DFT results

With DFT-LDA, we obtain for a 2D form of CdI2-type MgI2 (2 layers thick) a VBM depth below vacuum of 6.29 eV.